Calculated properties

ScAlCO (space group P63mc), O vacancy, in the growth that favours it most / r2SCAN with HSE06 band edges (remark: further charges may be stable) / formation energy with Fermi level at valence band top (charge +1) -0.06 eV / formation energy with Fermi level at valence band top (charge 0) 0.69 eV / formation energy with Fermi level at valence band top (charge -1) 3.00 eV
monoclinic zirconia, lanthanum at the zirconium position neighboring chlorine at the oxygen position / DFT-HSE06 / metastable transition level above valence band (+1/0) 0.64 eV / metastable transition level below conduction band (+1/0) 4.56 eV
CuAl(Te1−xSx)2 (x = 0.375) (space group I-42d, tetragonal), random-alloy phase / DFT-HSE06 / theoretical band gap with spin-orbit coupling 1.94 eV / theoretical gap bowing 2.39 eV
(0 0 1) Sr3Tl5 surface (space group Cmcm, orthorhombic), terminated by a half-occupied layer of Tl over SrTl3 / DFT-r2SCAN / work function 3.58 eV